DFT results

At the rev-vdW-DF2 level, the band of the antisymmetric Si-O stretch of O bonded to Ru and two Si (one mode per cell) at the reacting site after the step O-Ru(C5H5)* + H2O → O-Ru(OH)* + CpH (earlier: RuCp2 binds at O-H and loses Cp as CpH) on α-cristobalite SiO2(101) surface with 4.9 single silanol groups per nm² (1.6 nm² cell) (remark: the product may have lower forms) shows a mean length of the stretching bonds of 1.667 Å.